Within DFT-HSE06, the H_i–Mg_Al complex in sapphire (Al2O3) (charge -1, spin 1/2, about C3 symmetry, nucleus: Al with 6 O at 1.88 to 1.97 Å and 1 H at 1.91 Å, 1.91 Å from the atom with the most spin) (remark: this charge is never the stable one; the isotropic part lacks core polarization) is found to have a ²⁷Al Fermi contact coupling A_iso of -29.1 MHz and a ²⁷Al anisotropic hyperfine constant b (A∥ = a + 2b) of 3.19 MHz.

P_N in AlN (charge +3, spin 1/2, about C1 symmetry, nucleus: Al with 4 N at 1.87 to 1.91 Å, 4.98 Å from the atom with the most spin) was studied in r²SCAN on HSE06 geometries (remark: a lower, rearranged state exists; the isotropic part lacks core polarization), where its ²⁷Al Fermi contact coupling A_iso equals 9.57 MHz and its ²⁷Al anisotropic hyperfine constant b (A∥ = a + 2b) equals 2.10 MHz.